| Crystal | Symmetry | System | expt. | Functional | Remark | Electron affinity [eV] |
|---|---|---|---|---|---|---|
| orthorhombic BeZn2S2Se(010) | Imm2, No. 44 | thickness t = 22.2 Å | - | r2SCAN meta-GGA | - | 2.9 |
| Si(111) | - | H-terminated 19.0 Å slab | - | DFT (PBEsol) | - | 3.8 |
| trigonal ZrSSe | P3m1, No. 156 | two-dimensional (2D) nanosheet, 1-layer slab | - | rev-vdW-DF2 | doubtful | 5.3 |
| YN | - | (001) film, about 15 Å thick, with Sc for the outermost Y | - | DFT (PBEsol) | - | 4.3 |
| tetragonal Ti2CO2(100) | I-4m2, No. 119 | thickness t = 8.2 Å | - | DFT-LDA | - | 4.3 |
| wurtzite BN(10-10) | - | thickness t = 6.6 Å | BN (cubic, F-43m): electron affinity = -0.3 eV | DFT (PBEsol) | - | 1.4 |
| ferroelectric LiNbO3(11-20) | R3c, No. 161 | thickness t = 7.7 Å | LiNbO3 (R3c): electron affinity = 1.5 eV | DFT (PBEsol) | - | 4.3 |
| ZrSiO4 | - | slab cut parallel to the (110) plane, roughly 9 angstroms thick | - | r2SCAN meta-GGA | - | 3.4 |
| tetragonal ordered PbS0.5Se0.5(110) | P4mm, No. 99 | thickness t = 18.4 Å | - | HSE06@PBE | - | 3.4 |
| monoclinic ordered HgS0.5Se0.25Te0.25(010) | Cm, No. 8 | thickness t = 8.6 Å | - | DFT-LDA | - | 4.5 |
| ScCoTe | F-43m | (110) surface, 6.3 Å film | - | DFT (PBEsol) | - | 3.2 |
| zinc-blende SiGe | F-43m | (110) surface, 5.9 Å film, hydrogen-capped | - | r2SCAN meta-GGA | - | 3.1 |
| GaP(110) | - | thickness t = 9.7 Å | electron affinity = 3.45 eV (single crystal, (110) face, cleaved surface, approximate preliminary value, photoemission) | PBE0@PBE | - | 3.8 |
| monoclinic TaNO(100) | C2/m, No. 12 | thickness t = 12.4 Å | - | DFT-LDA | - | 4.9 |
| cubic SrB6(311) | Pm-3m, No. 221 | thickness t = 5.0 Å | - | HSE06 hybrid DFT | - | 3.1 |
| InS | C2/m | sheet, 2 layers | - | PBEsol+D3 | - | 3.9 |